First-principles data

According to PBE+D3(BJ), WMoSe<sub>4</sub> (space group P-6m2) (+1.5% biaxial (0001) strain at constant perpendicular cell length) has a strain energy per atom of 6.009 meV atom⁻¹ and a mean in-plane normal stress in the tension-positive convention of 3.268 GPa.
At the PET-OMAD-S (machine-learned potential) level, an atomically thin sheet of WMo<sub>2</sub>S<sub>4</sub>TeSe (both in-plane lattice constants changed by +1.5%) shows a strain energy per atom of 6.054 meV atom⁻¹ and an average in-plane stress σ<sub>2D</sub> (+ tensile, − compressive) of 2.115 N/m.
According to DFT-PBEsol, Au<sub>4</sub>Ag<sub>5</sub>Sn<sub>3</sub> (space group P3m1) (+2.4% biaxial (0001) strain at constant perpendicular cell length) (remark: doubtful) has a strain energy per atom of 14.48 meV atom⁻¹.
At the MACE-MPA-0 (machine-learned potential) level, Fe<sub>2</sub>O<sub>3</sub> (space group R-3c) (biaxial ε<sub>∥</sub> = +3%, (0001) plane) shows a strain energy per atom of 19.10 meV atom⁻¹ and a mean in-plane normal stress in the tension-positive convention of 9.644 GPa.
At the SevenNet-l3i5 (machine-learned potential) level, Ni<sub>4</sub>SiGe<sub>3</sub> (space group Pm) (biaxial ε<sub>∥</sub> = -0.75%, (010) plane) shows a strain energy per atom of 0.474 meV atom⁻¹ and a mean in-plane normal stress in the tension-positive convention of -0.784 GPa.
At the DFT-r2SCAN level, TiCoCu<sub>2</sub> (space group P4mm) (+1.5% biaxial (001) strain at constant perpendicular cell length) (remark: doubtful: it includes the strain energy of another functional's geometry) shows a strain energy per atom of -1.062 meV atom⁻¹.
According to rigid-ion Morse (force field), cuprite Cu<sub>2</sub>O (biaxial ε<sub>∥</sub> = +2%, (111) plane) has a strain energy per atom of 3.595 meV atom⁻¹ and a mean in-plane normal stress in the tension-positive convention of 2.390 GPa.
At the PET-MAD-S 1.6 (machine-learned potential) level, rutile WO2 (space group P42/mnm) (+0.8% biaxial strain in the (001) plane) shows a strain energy per atom of 2.954 meV atom⁻¹ and a mean in-plane normal stress in the tension-positive convention of 5.341 GPa.
According to PBE+D3(BJ), 1T-HfS<sub>2</sub> (space group P-3m1) (biaxial ε<sub>∥</sub> = +0.8%, (0001) plane) has a strain energy per atom of 1.329 meV atom⁻¹ and a mean in-plane normal stress in the tension-positive convention of 1.328 GPa.
According to PET-OMAD-S (machine-learned potential), In<sub>4</sub>GaSb<sub>5</sub> (space group R3m) (+1% uniaxial deformation along [11-20], cell otherwise fixed) has a strain energy per atom of 0.774 meV atom⁻¹ and a σ (uniaxial, tension positive) of 0.724 GPa.
According to DFT-PBEsol, Bi2O2Se (space group I4/mmm) (+1.5% uniaxial strain along [001], other dimensions held) has a strain energy per atom of 1.627 meV atom⁻¹ and a σ (uniaxial, tension positive) of 1.807 GPa.
According to DFT-PBEsol, ZnSiO<sub>3</sub> (space group R32) (biaxial ε<sub>∥</sub> = -1%, (0001) plane) has a strain energy per atom of 3.187 meV atom⁻¹ and a mean in-plane normal stress in the tension-positive convention of -5.377 GPa.
According to PET-OMAD-S (machine-learned potential), Ba<sub>3</sub>ZrTi<sub>2</sub>O<sub>9</sub> (space group P4/mmm) (biaxial ε<sub>∥</sub> = -1.2%, (001) plane) has a strain energy per atom of 4.201 meV atom⁻¹ and a mean in-plane normal stress in the tension-positive convention of -4.324 GPa.
According to DFT-PBE, Sc<sub>4</sub>InN<sub>5</sub> (space group C2/m) (biaxial ε<sub>∥</sub> = -0.8%, (001) plane) has a strain energy per atom of 2.052 meV atom⁻¹ and a mean in-plane normal stress in the tension-positive convention of -3.321 GPa.
At the PET-OMat-S (machine-learned potential) level, FeCo3Ni (space group Cm) (-1.5% biaxial strain in the (001) plane) shows a strain energy per atom of 4.383 meV atom⁻¹ and a mean in-plane normal stress in the tension-positive convention of -4.345 GPa.
At the DFT (LDA) level, Mg<sub>2</sub>Zn<sub>3</sub>O<sub>5</sub> (space group Imm2) (biaxial ε<sub>∥</sub> = -0.75%, (001) plane) shows a strain energy per atom of 0.355 meV atom⁻¹ and a mean in-plane normal stress in the tension-positive convention of -0.656 GPa.